Simulation summary

Within DFT-r2SCAN, tantalum nickel phosphide (TaNi2P2) (P-3m1) is found to have a volume of 13 Å³/atom.